Calculated properties

With r²SCAN, we obtain for ZrTi5Al3 (space group P63/mcm) an average Zr Bader charge of 0.66 e, an average Ti Bader charge of 0.69 e and an average Al Bader charge of -1.37 e.

With r²SCAN, we obtain for ScAlB4 (space group Cmmm) an unscreened Drude plasma frequency ħω_p of 4.31 eV, a minimum unscreened plasma energy over polarizations of 3.33 eV, a lowest plasmon frequency of 20.36 eV, a solar absorptance of an opaque sample of 47 %, a visible light transmittance of a 10 nm film of 36 % and a hyperbolic bandwidth of 0.00 eV.

Calculations on Ir3AuZn4 (space group I4/mmm) with r²SCAN yield a worst-axis ρ_0λ of 12.2 ×10⁻¹⁶ Ω m².

Calculations on Y6ZnGa2 (space group Immm) with r²SCAN yield a mean Y Bader volume of 22.8 Å³, a mean Zn Bader volume of 41.1 Å³ and a mean Ga Bader volume of 32.3 Å³.